Compound & System & Functional & Remark & net Ru gain per ALD cycle at a substrate temperature of 100 °C [atoms/nm²] & net Si gain per ALD cycle at a substrate temperature of 100 °C [atoms/nm²] & net Ru gain per ALD cycle at a substrate temperature of 200 °C [atoms/nm²] & net Si gain per ALD cycle at a substrate temperature of 200 °C [atoms/nm²] & net Ru gain per ALD cycle at a substrate temperature of 300 °C [atoms/nm²] & net Si gain per ALD cycle at a substrate temperature of 300 °C [atoms/nm²] \\
\hline
thermal ALD of RuSi on Ru/Si-terminated CsCl-type RuSi(110) from Ru(dmbd)(CO)3, then SiHCl3, then H2 & doses: 10 Pa for 2 s then 100 Pa for 10 s then 100 Pa for 10 s, with 5 s purges, dmbd: 2,3-dimethylbutadiene & a mean-field microkinetic model on RPBE//rev-vdW-DF2 (worse than guessing on published processes) & this model missed its lab check; growth from the precursor alone may be false; the model has no sink for the precursor's carbon, so any that stays limits growth; some by-products' volatility is assumed; no growth of RuSi; that may be false, as this functional puts deposition too far uphill & 0.00 & 0.00 & 0.00 & 0.00 & 0.00 & 0.00 \\